First-principles data

We ran r2SCAN+rVV10 on the reaction Hf-N + HCl → Hf-Cl + H-N of one molecule with one Hf-N bond in non-crystalline Hf2Si2O5N2 (at one 2.12 Å bond picked for a low transition state, with the attacked Hf bonded to 3 O and 2 N, and the leaving N to 1 Si and 2 Hf at angles of 99° and 135° to the bond, at the transition state) (remark: a learned potential made the glass; the attacked bond doesn't fully break) and found that its partial charge of the attacked hafnium from Bader analysis is 2.54 e, its QTAIM charge of the leaving N atom is -1.89 e, its AIM charge on the chlorine atom from the reactant molecule is -0.50 e and its net Bader charge on the transferring H is 0.36 e.